Computed values

a-SiO₂ (4.1 OH/nm²), reaction [C4H9O3P]H* + HfCl4 → [C4H9O3P]HfCl3* + HCl at a full inhibitor layer of butylphosphonic acid (bound by BuPO3H2 + OH* → PC4H10O3* + H2O; 3.4 per nm²), less one molecule per cell,, 1.45 nm² periodic slab model; HSE06-D3(BJ)//r2SCAN+rVV10 (remark: not checked against measurements; from a constrained structure, not a true saddle; one patch of a glass that a learned potential made; the constraint may raise the top; the products lie above the transition state; the slab has a lower form); transition-state energy (relative to the separated reactants): -1.85 eV